[r²SCAN] rhombohedral ordered PbZr₀.₅Ti₀.₅O₃ (space group R3m), W interstitial (Wᵢ): nearest-neighbour distance dNN of W (neighbour: O), charge +6 = 1.86 Å, nearest-neighbour distance dNN of W (neighbour: O), charge +2 = 2.05 Å, nearest-neighbour distance dNN of W (neighbour: O), charge +1 = 2.12 Å, nearest-neighbour distance dNN of W (neighbour: O), charge 0 = 2.11 Å, nearest-neighbour distance dNN of W (neighbour: O), charge -1 = 2.14 Å, nearest-neighbour distance dNN of W (neighbour: O), charge -2 = 2.17 Å
[DD-RSH-CAM] hexagonal La2O3 (space group P-3m1), W on La's site: nearest-neighbour distance dNN of W (neighbour: O), charge +3 = 1.92 Å, displacement of W from the lattice site in charge state +3 = 0.24 Å, nearest-neighbour distance dNN of W (neighbour: O), charge +2 = 1.90 Å, displacement of W from the lattice site in charge state +2 = 0.25 Å, nearest-neighbour distance dNN of W (neighbour: O), charge 0 = 1.86 Å, displacement of W from the lattice site in charge state 0 = 0.95 Å